First-principles data

| crystal | case | method | remark | result |
|---|---|---|---|---|
| cubic diamond (Fd-3m) with 3.12% substitution of C by In (dopant density 5.5×10²¹ cm⁻³) | neutral dopants in a periodic supercell, undoped r2SCAN lattice parameters, without SOC | LAK on r²SCAN geometries | not checked against measurements; its carriers are neither clearly free nor bound; the valence band edge is ill-defined | theoretical mean energy of the second-lowest impurity band in the gap above the valence band edge 0.89 eV; theoretical second-lowest gap impurity band minimum relative to the VBM 0.45 eV; theoretical E$_{top}$ of the second-lowest in-gap impurity band − E$_{VBM}$ 1.60 eV; filling of the second-lowest impurity band in the gap 76 %; In weight of the second-lowest in-gap impurity band 26 %; fraction on the neighbours of In of the second-lowest impurity band in the gap 37 % |
| hexagonal SiC (4H, P6₃mc) with 3.0×10²¹ Cd atoms/cm³ occupying 6.25% of the C positions | dopants: neutral and periodic, site: hexagonal, neighbors: 4 Si, lattice: undoped r2SCAN, site symmetry: 3m, SOC: off | TASK on r²SCAN geometries | not checked against measurements; the structure may be peculiar to so small a cell; another form is close in energy, and other methods may prefer it | theoretical mean energy of the second-lowest impurity band in the gap above the valence band edge 2.35 eV; theoretical second-lowest gap impurity band minimum relative to the VBM 1.96 eV; theoretical E$_{top}$ of the second-lowest in-gap impurity band − E$_{VBM}$ 2.59 eV; filling of the second-lowest impurity band in the gap 100 %; Cd weight of the second-lowest in-gap impurity band 30 %; fraction on the neighbours of Cd of the second-lowest impurity band in the gap 27 % |